| crystal | case | theory | remark | result |
|---|---|---|---|---|
| InGaZnO$_{4}$ (amorphous, quench rate = 270 K/ps) | O atom (bonded to 1 In, 1 Ga and 2 Zn; to 2 In and 2 Zn without the defect; 3.44 Å from the defect) at interstitial H (charge +1; as a hydroxyl; nearest metals Zn at 2.3 Å, In at 2.6 Å, Ga at 2.6 Å, Zn at 2.7 Å and In at 3.0 Å) | LAK on r2SCAN geometries | such values missed their lab check; a learned potential made the glass | nuclear quadrupole coupling constant C_Q of ¹⁷O -1.67 MHz |
| densified SiO$_{2}$ glass | one HCl molecule, lowest-energy interstitial site of one cell, centre 2.38 Å from the nearest pristine host atom, shortest contact with the host H···O 1.89 Å | r2SCAN on r2SCAN+rVV10 geometries | not checked against measurements; the glass is a bond-switching model; for the intact gas, which may also react with the glass | ΔE$_{sol}$ (free gas → dissolved state, negative if exothermic) 0.57 eV |